DFT results

r²SCAN gives orthorhombic H5LaRu (space group Immm) a nearest-neighbour Ru–H distance of 1.69 angstrom and a nearest-neighbour La–H distance of 2.56 angstrom.
r²SCAN gives orthorhombic Cu3Pd4Sb (space group Pmma) an electric field gradient V_zz at Sb of -8.37 ×10²¹ V/m², a Sb-site field-gradient asymmetry parameter of 0.70, a magnitude of the Sb quadrupole coupling constant of 110 MHz and a highest NQR transition frequency for Sb of 30.5 MHz.
HSE06 predicts that rhombohedral F6KNa2U (space group R3) has a calculated band-gap energy of 2.14 eV.
r²SCAN+rVV10 gives rhombohedral Au3Br4ClCs8 (space group R-3m) an average QTAIM charge of Cs of 0.82 e, an average QTAIM charge of Au of -0.78 e, an average QTAIM charge of Br of -0.83 e and an average QTAIM charge of Cl of -0.86 e.